r²SCAN+rVV10 gives ZnNi₈ (space group P1̄) a maximum atomic magnetic moment μ_max of 0.72 μ_B, a magnetization of 0.61 T, an unsigned degree of spin polarisation at E_F of 70 % and a lowest energy among non-FM spin configurations, referenced to FM of 27 meV per magnetic atom. r²SCANh predicts that Zn₁₆Mg₁₆SeS₃₁ (space group Imm2) has a V/N of 21.2 A^3/atom. r²SCAN+rVV10 predicts that Bi₄Ni₂Mg (space group Cmcm) has a mean E_vac for a set of vacancies of 1.02 eV. DD-r²SCANH with spin-orbit coupling gives marcasite-type RuTe₂ an excess of the smallest direct bandgap over the fundamental bandgap at the DD-r2SCANH level of 0.78 eV. r²SCAN+rVV10 gives B2 InY a net magnetization of 0.00 μ_B/atom. HSE06 predicts that PdY₃Si₂ (space group Pnma) has a computed energy gap of 0.00 eV. r²SCAN+rVV10 predicts that Ta₂AlO₆ (space group P4₂/mnm) has a net magnetization of 0.00 μ_B/atom. When Pd2Sb (Cmc21) is measured, the density is 10.694 g/cm³ (naldrettite, calculated from X-ray cell). PBEsol gives naldrettite (Pd₂Sb) a theoretical density of 10.82 g/cm^3, an E_compound − E_competing phases of -5 meV per atom and a density of states at the Fermi energy of 0.23 per eV per atom.